| compound | symmetry | functional | volume per atom [Å³ per atom] |
|---|---|---|---|
| C2 V3 | R-3c, rhombohedral | PBEsol | 10.0 |